DFT results

1. C15 TaCo2 (space group Fd-3m), V substituting for Co, 1 in 16: PBEsol density of states within about 0.4 eV of the Fermi energy 1.334 states/eV per atom, total spin moment m_s of the cell 0.006 Bohr magnetons, maximum local spin moment 0.001 Bohr magnetons
2. SnAgPt6 (space group P4/mmm), neutral V(Pt) center (next to 4 Ag and 8 Pt), 32-atom cell: r2SCAN density of states within about 0.4 eV of the Fermi energy 0.784 states/eV per atom
3. HfZr4TiN6 (space group Pm), neutral N vacancy (next to 2 Hf, 1 Ti and 3 Zr), 24-atom cell: r2SCAN density of states within about 0.4 eV of the Fermi energy 0.354 states/eV per atom
4. Ba10As3P3 (space group Amm2): PBEsol density of states within about 0.4 eV of the Fermi energy 0.424 states/eV per atom
5. HfZrCS (space group P-3m1), neutral S vacancy, 32-atom cell: r2SCAN+D3(BJ)+SOC density of states within about 0.4 eV of the Fermi energy 0.250 states/eV per atom
6. NbW4Mo (space group C2/m), Zr substituting for W (next to 2 Mo, 1 Nb and 5 W), 1 in 24: PBEsol (remark: doubtful) density of states within about 0.4 eV of the Fermi energy 0.472 states/eV per atom
7. Ga3PtNb2 (space group P63/mmc), neutral V(Pt) center, 36-atom cell: r2SCAN+rVV10 density of states within about 0.4 eV of the Fermi energy 0.380 states/eV per atom
8. Al6Ga2Ag3 (space group R-3m), neutral N(i) center, 44-atom cell: PBEsol density of states within about 0.4 eV of the Fermi energy 0.313 states/eV per atom
9. Ba2Sr2Cu (space group P4/mmm), neutral Sr-on-Ba antisite (14-fold site), 30-atom cell: HSE06 density of states within about 0.4 eV of the Fermi energy 0.906 states/eV per atom
10. TaPtSSe3 (space group P3m1), Sb substituting for Se (site 3 of 3), 1 in 12: HSE06+D3(BJ) density of states within about 0.4 eV of the Fermi energy 0.368 states/eV per atom
11. SnNi2Lu2 (space group P4/mbm): PBEsol density of states within about 0.4 eV of the Fermi energy 0.622 states/eV per atom
12. Ge5Si2C (space group Pm): r2SCAN density of states within about 0.4 eV of the Fermi energy 0.090 states/eV per atom